- monoclinic K₂Tl₈Se₅ (potassium thallium selenide) [C2]: HSE06 calculated bandgap energy 0.5 eV
- BeGeF4 [R3]: HSE06+D3 calculated bandgap energy 6.7 eV
- monoclinic GdTi₂Os₄B (gadolinium titanium osmium boride) [P2/m]: r2SCAN calculated bandgap energy 0.0 eV
- AlB2-type yttrium diboride [P6/mmm]: PBE calculated bandgap energy 0.0 eV; vs experiment: band gap = 0 eV (metallic, no gap)
- monoclinic ordered Hf₀.₅Zr₀.₅Br₂ [P2₁/m]: r2SCAN+rVV10 calculated bandgap energy 0.6 eV
- CuMnCrO4 [Imma]: r2SCAN+U calculated bandgap energy 0.0 eV
- monoclinic AlMgSiN₃ [Cc]: DD-r2SCANH calculated bandgap energy 6.6 eV
- monoclinic MoMn₃B₄ (molybdenum manganese boride) [Pm]: r2SCAN calculated bandgap energy 0.0 eV
- Tl2HfO3 [Cmcm]: HSE06 calculated bandgap energy 2.9 eV
- ZrICl [C2/m]: HSE06 calculated bandgap energy 1.1 eV
- BaTiS3 [P63mc]: r2SCAN calculated bandgap energy 0.2 eV; vs experiment: BaTiS3 (hexagonal, P63cm): band gap = 0.3 eV (approximate value)
- Cs2P4O11 [C2]: DD-r2SCANH with spin-orbit coupling calculated bandgap energy 9.8 eV
- monoclinic NaGeB₃ [Cm]: DD-RSH-CAM with spin-orbit coupling calculated bandgap energy 3.0 eV
- CrVO4-type aluminium orthophosphate: r2SCAN0 calculated bandgap energy 8.8 eV; vs experiment: AlPO4 (phase not stated): optical gap = 8.1 eV
- orthorhombic AgAuSe (silver gold selenide) [Pbcm]: HSE06 calculated bandgap energy 1.4 eV
- tetragonal CsIF₄ [I4/mcm]: PBE calculated bandgap energy 3.1 eV
- orthorhombic Na₂YbCdSb₂ (sodium ytterbium cadmium antimonide) [Pmc2₁]: HSE06 calculated bandgap energy 0.8 eV
- rhombohedral Tl₆UO₁₂ (thallium uranium oxide) [R3̄]: r2SCAN calculated bandgap energy 0.6 eV
- trigonal ZnNiC₂N₂ [P3m1]: r2SCAN calculated bandgap energy 0.0 eV
- La2EuS2F4 [I4/mmm]: r2SCAN calculated bandgap energy 0.0 eV
- V4SiB4 [Immm]: r2SCAN calculated bandgap energy 0.0 eV
- Cs2NaAcI6 [R-3]: HSE06 calculated bandgap energy 4.8 eV
- TlLuTa2O8 [P2]: r2SCAN calculated bandgap energy 3.0 eV
- hexagonal anhydrous cadmium sulfate (CdSO₄) [P6₂22]: HSE06 calculated bandgap energy 5.4 eV